First-principles data

Task: estimate the r²SCAN+rVV10 result for the added Co atom (originally bonded to 4 Cl) carrying 1 CH3CN on CoCl2(10-14) with one added CoCl2 unit (1.49 nm² cell).
Answer: Bader charge of the Co atom 1.22 e, total ligand charge from Bader analysis 0.05 e, outward atomic displacement of Co 0.61 Å, bond length from the Co atom to its nearest bonded surface atom 2.22 Å and number of surface bonds retained by the Co atom 3